Computed values

crystal & space group & theory & result \\
\hline
CsErCdSe3 (cesium erbium cadmium selenide) & Cmcm & r²SCAN+rVV10 & E_form -1.6 eV per atom \\
MgHgSnS4 (magnesium mercury tin sulfide) & Imma & r2SCAN & S 3p-band center vs. VBM (occupied states) -1.98 eV \\
La3GeC & Pmc21 & r2SCAN & CIELAB lightness L* 73; CIELAB a* 0.00; CIELAB b* -1; C* (CIELAB color) 1 \\
ScMgGa2 & P4/mmm & r2SCAN & Sc 3d contribution to N(EF) in states per eV per Sc atom 0.54; Ga 4s contribution to N(EF) in states per eV per Ga atom 0.028; Ga 4p contribution to N(EF) in states per eV per Ga atom 0.19 \\
LiYNpS4 (lithium yttrium neptunium sulfide) & Imma & r²SCAN+rVV10 & hole effective mass along the b axis 1.7 mₑ; mh* along c 6.5 mₑ; hole eff. mass (a direction) 13 mₑ \\
PmTb2In3Te6 (promethium terbium indium telluride) & C2/m & r²SCAN+rVV10 & V/N 34 Å³ per atom \\
CrRhPt2 & P4/mmm & r2SCAN & E_form -0.3 eV per atom \\
Au3P11 (gold phosphide) & Cm & r2SCAN & electron effective mass me* at 7° from the (001) normal 0.43 mₑ; conduction-band effective mass at 7° from the a axis 0.58 mₑ; b-axis electron effective mass 0.63 mₑ \\
CsLi(NH2)2 & P6222 & r2SCAN & main component Vzz of the EFG tensor at H 3.91 ×10²¹ V/m²; (Vxx − Vyy)/Vzz at the H site 0.12; H quadrupolar coupling constant CQ (absolute value) 0.270 MHz; highest nuclear quadrupole resonance frequency of hydrogen 0.211 MHz \\
Cu2SiSe2S & Cmc21 & r2SCAN & main component Vzz of the EFG tensor at Cu 1.50 ×10²¹ V/m²; (Vxx − Vyy)/Vzz at the Cu site 0.54; Cu quadrupolar coupling constant CQ (absolute value) 7.97 MHz; highest nuclear quadrupole resonance frequency of copper 4.18 MHz; main component Vzz of the EFG tensor at Si -3.23 ×10²¹ V/m²; (Vxx − Vyy)/Vzz at the Si site 0.72 \\
Cs2MnAuS4 & Amm2 & HSE06 & calculated band gap 2.4 eV \\
SrCu9Al4 intermetallic & I4/mcm & r2SCAN & Al quadrupolar coupling constant CQ (absolute value) 5.09 MHz; highest nuclear quadrupole resonance frequency of aluminum 1.53 MHz \\